a-SiO<sub>2</sub> (4.1 OH/nm²), band of the bend of OH bonded to Si (mixed with the Si-O stretch of OH bonded to Si; motion of the slab's own bonds; the 3rd highest in wavenumber of 3 such; one mode per cell) at the reacting site before the step (O)2Hf(NEtMe)2* + H2O → (O)2Hf(NEtMe)(OH)* + HNEtMe (earlier: Hf(NEtMe)4 binds at O-H and loses NEtMe as HNEtMe, then the grafted group loses NEtMe as HNEtMe to another O-H), lateral cell size 1.5 nm² by rev-vdW-DF2 (remark: such values missed their lab check in r2SCAN+rVV10; one small patch, and a learned potential made the glass; less sure, as it couples to atoms that were held) → harmonic wavenumber 840 cm-1
monoclinic hafnia in No. 14, In substituting for Hf neighboring H in an interstitial position (In<sub>Hf</sub>–H<sub>i</sub>), charge -1, spin 1/2, about C1 symmetry, nucleus: Hf with 7 O at 2.05 to 2.23 Å, 3.35 Å from the atom with the most spin by PBEsol on HSE06 geometries (remark: hardly checked against measurements for such a metal; this charge is never the stable one; the orbital term is left out, and may be large; the isotropic part lacks core polarization) → isotropic ¹⁷⁷Hf hyperfine coupling a 15.9 MHz, axial ¹⁷⁷Hf hyperfine coupling b (A∥ = a + 2b) -1.12 MHz
the gas-phase protolysis GeCl2F2 + HF → GeClF3 + HCl by ωB97M-V//ωB97X-D3(BJ) → reaction enthalpy at 298 K 4.7 kJ/mol, Gibbs energy of reaction at 100 °C and 1 bar 5.2 kJ/mol, Gibbs energy of reaction at 200 °C and 1 bar 5.4 kJ/mol, Gibbs energy of reaction at 300 °C and 1 bar 5.5 kJ/mol, Gibbs energy of reaction at 400 °C and 1 bar 5.7 kJ/mol
clean Ta(110), surface Ta atom (bonded to 10 Ta, and to Cl of the adsorbate; 0.1 Å above the adsorbate-free surface's top heavy atom; one of 5 alike) beside reacted TaCl5 (split into Cl3Ta (on Ta) and 2 × Cl (on Ta)), coverage = 0.81/nm2 by r2SCAN ΔSCF on r2SCAN+rVV10 geometries (remark: its lab check passed, but had no case like this; other products may be lower) → core-level Ta 4f7/2 binding energy (from the Fermi level, calibrated to one measured line) 22.09 eV, core-level Ta 4f7/2 binding-energy shift (relative to the substrate's own line) 0.52 eV, initial-state part of the Ta 4f7/2 shift (relative to the substrate's own line) 0.62 eV, final-state (screening) part of the Ta 4f7/2 shift (relative to the substrate's own line) -0.10 eV
bare (110)-oriented NiAl surface, ordered monolayer of the alkyne C10H18 (R-C≡CH → RCC* + ½ H2, R = octyl), 4.33 × 10¹⁴ molecules/cm², 1 per cell by rev-vdW-DF2 (remark: not checked against measurements) → reaction energy per molecule (from the uncoated surface and the gas, negative if favourable) -1.88 eV, reaction energy per area (from the uncoated surface and the gas, negative if favourable) -8.1 eV/nm², work function of the uncoated surface 4.97 eV
aqueous cleavage of the Si-C bond of SiF<sub>3</sub>-C<sub>2</sub>H<sub>5</sub> (a cluster model of a low-k film, as made or after a plasma) by HF, 3 extra explicit H2O, [etchant] = 1 M, associative pathway by ωB97M-V/SMD//B3LYP-D4 (remark: this method missed its lab check) → electronic energy of the reactant complex relative to the separated reactants -19.1 kJ/mol, electronic energy of the first transition state relative to the separated reactants (Si-F forms and H transfer) -7.2 kJ/mol, electronic energy of the intermediate relative to the separated reactants (adduct) -33.2 kJ/mol, electronic energy of the second transition state relative to the separated reactants (Si-O forms, Si-C breaks and 2 H transfers) 86.4 kJ/mol, electronic energy of the product complex relative to the separated reactants -131.8 kJ/mol
amorphous oxide with a metal composition of In:Ga:Zn = 1:4:1, O atom (bonded to 2 Ga and 1 Zn; 2.96 Å from the defect) at an O vacancy holding one H (charge -1; as H on metal; the missing O was bonded to 2 Ga and 1 Zn; nearest metals Zn at 1.6 Å, Ga at 1.7 Å, Ga at 1.9 Å, Ga at 3.2 Å and Ga at 3.2 Å) by r2SCAN (remark: not checked against measurements; a learned potential made the glass; metals trap two of the electrons, and in HSE06 such forms are almost never as stable as charge +1; without the cell's charged background, about 0.2 eV higher per unit of positive charge; with the core hole its sign may differ) → initial-state O 1s binding-energy shift (relative to its element's mean in the defect-free film) -0.36 eV, initial-state O 1s binding-energy shift (relative to the same atom without the defect) -0.06 eV
the reaction SiH3Cl* → SiH2Cl* + H* on Ru/Si-terminated CsCl-type RuSi(110) precovered with 7.2 Cl per nm², 0.97 nm² cell by r2SCAN+rVV10//rev-vdW-DF2 (remark: the same calculation in rev-vdW-DF2 missed its lab check on clean surfaces' barriers; the surface itself rearranges; the layer rearranges into a higher form than its reference, and a lower one may exist) → reverse activation barrier from the separately adsorbed products 0.48 eV, energy of the transition state relative to the gas-phase reactant -0.55 eV, energy of the transition state less that on the clean surface, both relative to the gas 0.92 eV
F-terminated Si(100)-(2×1), one F per dimer atom, etch step (*Si)2(*SiF)SiF + Cl(g) → (*Si)2SiClF + *SiF• (Cl• breaking the Si-Si dimer bond), lateral cell area of 1.18 nm² by HSE06-D3(BJ)//r2SCAN+rVV10 with a CCSD(T) cluster correction (remark: not checked against measurements; without the halogen atom's spin-orbit coupling) → reaction energy (from the separated reactants to the product) -2.05 eV
cubic yttria, Zr substituting for Y neighboring a native O interstitial (Zr<sub>Y</sub>–O<sub>i</sub>), charge +1, on the Y site with 6 O at 2.25 to 2.33 Å, atom: Zr with 7 O at 2.12 to 2.22 Å, part of the defect by PBEsol ΔSCF on r2SCAN geometries (remark: such values missed their lab check, which had only other elements) → core-level Zr 3d binding-energy shift (relative to Zr on Y's site at charge +1) -0.12 eV
bond-breaking attack by aqueous OH⁻, with N(CH<sub>3</sub>)<sub>4</sub>⁺ present, on the Si–O bond of the low-k SiOCH model cluster Si(CH<sub>3</sub>)(OH)<sub>2</sub>–OSi(OH)<sub>3</sub>, explicit solvation by 3 extra waters, 1 molar etchant in preassociated form, associative channel by LC-ωPBE-D3(BJ)/SMD//B3LYP-D4 (remark: this method missed its lab check) → Gibbs energy of the reactant complex relative to the separated reactants (25 °C) -30.2 kJ/mol, Gibbs energy of the first transition state relative to the separated reactants (Si-O forms, 25 °C) 34.1 kJ/mol, Gibbs energy of the intermediate relative to the separated reactants (adduct, 25 °C) 18.3 kJ/mol, Gibbs energy of the second transition state relative to the separated reactants (Si-O breaks, 25 °C) 41.1 kJ/mol, Gibbs energy of the product complex relative to the separated reactants (25 °C) -15.2 kJ/mol
amorphous indium-zinc oxide (1:1 In:Zn), In atom (bonded to 5 O; 2.95 Å from the defect) at interstitial H (charge -1; as a hydroxyl; nearest metals Zn at 2.5 Å, Zn at 2.5 Å, In at 2.6 Å, In at 2.9 Å and In at 3.1 Å) by LAK on r2SCAN geometries (remark: such values missed their lab check, which had only other elements; a learned potential made the glass; it may ionize in a larger cell; metals trap two of the electrons, and in HSE06 such forms are almost never as stable as charge +1; includes a lasting rearrangement of the glass) → quadrupole coupling C_Q of ¹¹⁵In 281 MHz
grain boundary diffusion of Ru along the Σ5 (210)[001] symmetric tilt grain boundary in fcc Rh by r2SCAN (remark: this method missed its lab check; not relaxed in its magnetic state) → migration barrier of the pair of substitutional Ru and a vacancy on Rh sites (along [001]) 1.24 eV
rutile germania, W substituting for Ge (W<sub>Ge</sub>), spin magnetic moments of 1 and 2 μB in charge states +1 and 0, respectively by r2SCAN + one-dimensional multiphonon theory with HSE06 coupling (remark: one charge would lose its carrier to a band; other routes probably dominate; such values missed their lab check badly, and real capture can be far faster) → direct multiphonon capture cross-section at 300 K (hole capture at charge 0) 1.4e-24 cm²
amorphous indium-zinc oxide (1:3 In:Zn), O atom (bonded to 3 Zn; to 4 Zn without the defect; 3.51 Å from the defect) at interstitial H (charge +1; as a hydroxyl; nearest metals Zn at 2.3 Å, Zn at 2.4 Å, In at 2.7 Å, Zn at 2.9 Å and Zn at 3.2 Å) by HSE06 on r2SCAN geometries (remark: such values missed their lab check; a learned potential made the glass; includes a lasting rearrangement of the glass) → quadrupole coupling C_Q of ¹⁷O 4.23 MHz
bare Co(0001), surface Co atom (bonded to 9 Co, and to Si of the adsorbate; level with the adsorbate-free surface's top heavy atom) beside reacted SiI4 (split into Si (on Co) and 4 × I (on Co)), coverage 1.19 per nm² by r2SCAN ΔSCF on r2SCAN+rVV10 geometries (remark: its lab check passed, but had no case like this; its calibration, in a metal, may not carry over; other products may be lower; about the mean of a spin-split line) → core-level Co 2p3/2 binding energy (from the Fermi level, calibrated to one measured line) 778.37 eV
NbSi2 in P6222, free-standing 1.62 nm thick (10-10) film, 23 atomic layers, both faces Si-terminated and cut 0.66 Å above the next Si layer, 300 K, current along [1-210] by r2SCAN (remark: not checked against measurements) → ballistic conductance per width (Fermi level shifted by -0.2 eV) 5.13 G₀/nm, ballistic conductance per width (Fermi level shifted by -0.1 eV) 4.53 G₀/nm, ballistic conductance per width (Fermi level shifted by +0.1 eV) 3.83 G₀/nm, ballistic conductance per width (Fermi level shifted by +0.2 eV) 4.19 G₀/nm
4H-SiC in P63mc, O on C's site next to Sc on Si's site, on the hexagonal site of C and the quasi-cubic site of Si, net spin 1 μB at charge 0 and 0 μB at charge -1 by DD-r2SCAN (remark: such barriers missed their lab check, and real ones can be far lower) → classical capture barrier from the configuration-coordinate curves (electron capture at charge 0) 0.01 eV, Marcus capture barrier (electron capture at charge 0) 0.00 eV, Marcus capture barrier (hole capture at charge -1) 2.00 eV
Si<sub>0.5</sub>Ge<sub>0.5</sub>(100)-(2×1):Cl surface with one Cl bonded to each dimer atom, one impact of a neutral 25 eV Xe atom, normal incidence, b(Cl) = 0.53 Å and b(Ge) = 1.22 Å, with Cl 2.0 Å above the top and Ge at it, T<sub>s</sub> = 0 K, depth counted from the highest atom of the host, positive below by r2SCAN molecular dynamics (remark: one trajectory, not a mean) → kinetic energy of the projectile (at 97.4 fs) 3.01 eV, kinetic energy of the projectile (at 255.9 fs) 0.43 eV, kinetic energy of the projectile (at 423.9 fs) 0.83 eV, kinetic energy of the projectile (at 546.9 fs) 1.76 eV, kinetic energy of the projectile (at 693.9 fs) 2.00 eV
HfF<sub>4</sub>(100) with one added HfF<sub>4</sub> unit, ligand transfer F* + HCl → Cl* + HF, which hands Cl to the added Hf atom (originally bonded to 6 F), lateral cell area of 1.52 nm² by HSE06-D3(BJ)//r2SCAN+rVV10 (remark: not checked against measurements) → energy of the most strongly bound state found (relative to the separated reactants) -0.70 eV, reaction energy (from the most strongly bound state found to the separated products) 0.88 eV
amorphous oxide with a metal composition of In:Ga:Zn = 3:2:1, Zn atom (bonded to 5 O; 3.54 Å from the defect) at an O vacancy holding one H (charge +1; as H on metal; the missing O was bonded to 2 In, 1 Ga and 1 Zn; nearest metals In at 2.0 Å, In at 2.1 Å, Ga at 2.7 Å, Zn at 2.9 Å and Zn at 3.0 Å) by r2SCAN (remark: such values missed their lab check; a learned potential made the glass) → quadrupole coupling C_Q of ⁶⁷Zn 7.4 MHz, field-gradient asymmetry η 0.80
clean Cu(111), C atom (bonded to 3 H and C; C-C 1.51 Å; one of 6 alike) of intact adsorbed Ti(OiPr)4, coverage = 0.67/nm2 by r2SCAN on r2SCAN+rVV10 geometries (remark: the hole is probably overscreened in this small cell) → Bader charge of C (with the core hole, counting its charge) -1.13 e, adsorbate's gain of Bader electrons with the core hole (which overstates the charge transfer) 0.38
CH<sub>3</sub>OH* → CH<sub>3</sub>O* + H* on Ru(10-15) with 2.4 nm⁻² of preadsorbed N,N'-dimethylacetamidinate, 1.69 nm² cell, Me-amd: N,N'-dimethylacetamidinate by RPBE//rev-vdW-DF2 → reverse activation barrier from the separately adsorbed products 0.57 eV
short-circuited TiN(111)/Pca2_1-HfO<sub>2</sub>(001)/TiN(111) heterostructure with each electrode terminated by its Ti plane, 8 cation planes thick, rock-salt TiN strained to fit the film, abrupt single-domain model, polarization counted from cubic fluorite, polarized from bottom to top, with one O moved from the film's outermost layer into the electrode at the bottom interface, one per 79 Å², neutral cell by PBEsol on r2SCAN+rVV10 geometries (remark: the same calculation in r2SCAN+rVV10 missed its lab check; an electrode reconstructed; the defect may be spread over several sites; includes a slide or shear of the stack) → energy to move that O into the electrode 0.63 eV
the reactant complex of the gas-phase ligand exchange WH2(O)Cl2 + BH3 → WH3(O)Cl + BH2Cl, singlet by r2SCAN-D4//ωB97X-D3(BJ) (remark: not checked against measurements) → enthalpy at 298 K relative to the separated reactants -104.8 kJ/mol
MoO<sub>2</sub>Br<sub>2</sub>* → MoOBr<sub>2</sub>* + O* on Mo(110) precovered with 23.2 B/nm², simulation cell of 1.12 nm² in the surface plane by harmonic transition-state theory on RPBE//rev-vdW-DF2 (remark: may be too fast, as any rise to the separated fragments isn't counted) → log10 of the reaction probability per collision from the gas (300 °C) -3.7
Ge(100)-(2×1):H with one H per dimer atom, etch step (*Ge)GeCl3 → *GeCl + GeCl2(g) (GeCl2 leaving; once the site has reacted with 2 HCl), periodic slab with a lateral area of 1.28 nm² by rev-vdW-DF2//r2SCAN+rVV10 (remark: not checked against measurements; may include the relief of strain in an etched pit) → reaction energy (to the adsorbed products, before desorption) 0.30 eV
bare GaAs(110), Zr atom (bonded to 3 N and 5 C, and to As of the surface) of intact adsorbed ZrCp(NMe2)3, coverage 0.74 per nm² by PBEsol ΔSCF on r2SCAN+rVV10 geometries (remark: its lab check passed, but had no case like this; its calibration, in a metal, may not carry over; less sure for a transition metal in a compound) → core-level Zr 3d5/2 binding energy (from the vacuum level of the adsorbate-free surface, calibrated to one measured line) 185.57 eV
the reaction HfCp2Cl2* + SiH3* → HfCp2Cl* + SiH3Cl* on Si-terminated HfSi(210) (axes b < c < a) by harmonic transition-state theory on r2SCAN+rVV10//rev-vdW-DF2 (remark: the same calculation in rev-vdW-DF2 missed its lab check on barriers; only an estimate, as no saddle converged) → log10 of the forward rate constant in s⁻¹ (200 °C, per site at unit coverages) -2.2, log10 of the forward rate constant in s⁻¹ (300 °C, per site at unit coverages) 0.2, log10 of the forward rate constant in s⁻¹ (400 °C, per site at unit coverages) 2.0, log10 of the backward rate constant in s⁻¹ (300 °C, per site at unit coverages) 5.0
α-aluminum oxide, Si substituting for Al neighboring a native O interstitial (Si<sub>Al</sub>–O<sub>i</sub>), charge 0, spin 1/2, about C1 symmetry, nucleus: O with 4 Al at 1.86 to 1.98 Å, 4.04 Å from the atom with the most spin by HSE06 (remark: this charge is never the stable one) → net p spin on the atom (in its PAW sphere) 0.023 electrons
W-site Al at the commensurate WSi<sub>2</sub>(110)/TaN(0001) heterointerface, with tetragonal WSi<sub>2</sub> and Ta-terminated TaN of WC type, solute coverage 1 atom per 0.71 nm², 4:9 coincidence cell, 0.2° rotation, TaN strained 3.1% and 2.3% by r2SCAN (remark: this method missed its lab check; an idealized interface, with no sites tried inside the TaN; the host has moments that may be an artifact; the conductor would break within itself first) → Rice-Wang change in the work of separation per solute atom (negative if embrittling) (solute on the WSi2 fracture surface) -1.24 eV, change in the work of separation per area (solute on the WSi2 fracture surface) -0.28 J/m²
rocksalt magnesia, Na substituting for Mg neighboring Na substituting for Mg (Na<sub>Mg</sub>–Na<sub>Mg</sub>), lowest formation energy configuration for each q by HSE06 (remark: not checked against measurements) → relaxation volume (charge -1, Fermi level at the valence band top) 11.5 Å³, relaxation volume (charge -1, Fermi level at the conduction band bottom) 1.2 Å³